Computed values

formula & symmetry & case & measured & theory & remark & result \\
\hline
TaNbCu3Al3 & P4mm, #99 & +3% isotropic strain within the (001) plane & - & r2SCAN+D3(BJ)-ATM & - & volume per atom 14.8 Å3/atom \\
CdPbC4N4S4 & C2, #5 & - & - & r2SCAN & doubtful: it relaxed to a cell whose proportions differ from the given one's by over 8% & hole effective mass mh* harmonically averaged over directions 4.120 m_e \\
CuIn4AlS8 & P-42m & - & - & HISS+SOC & - & conduction-band effective mass 0.24 m_e \\
Mg2BeHgZn2Te6 & C2, #5 & - & - & PBEsol & doubtful & ε∞ (isotropic average) 8.291; directionally averaged long-wavelength refractive index 2.879 \\
Ta3Al5 & Cmmm & - & - & revTPSS & doubtful: it includes the strain energy of another functional's geometry & enthalpy of formation -0.22 eV/atom \\
V2CSn MAX phase & - & - & - & PET-OMat-S (machine-learned potential) & - & elastic stiffness c44 78.01 GPa; isotropic Poisson ratio (VRH) 0.270; longitudinal sound speed in the polycrystalline material 5.765 km s⁻¹; polycrystalline transverse sound velocity 3.235 km s⁻¹; ΘD (elastic) 449.1 K \\
Ga2TaAsO8 & Cmmm, #65 & - & - & SevenNet-l3i5 (machine-learned potential) & - & bulk elastic modulus 176 GPa \\
3R-molybdenum diselenide & R3m, #160 & - & MoSe2 (2H, P63/mmc): smallest direct gap 1.6 eV & M11 & - & theoretical minimum direct band gap 6.012 eV \\